Simulation summary

We ran r²SCAN on tetragonal Sn3PtBa in I4mm (remark: without LO-TO splitting) and found that its highest Γ-point phonon frequency is 167 cm⁻¹.
We ran r2SCAN+SOC on ScTaB4 in Immm and found that its volume per atom is 9.4 Å3/atom.
When SnGeSeTe in R3m (+3% biaxial strain in the (0001) plane, other dimensions held) is calculated with PET-OMAD-S (machine-learned potential), the strain energy is 14.44 meV atom⁻¹ and the average of the two in-plane principal stresses (tension taken as positive) is 2.740 GPa.
We ran r2SCANh on hexagonal MgBr2 in P63mc and found that its calculated minimum vertical band gap is 5.857 eV. Experimentally, MgBr2 (P-3m1) has a band gap of 8.2 eV.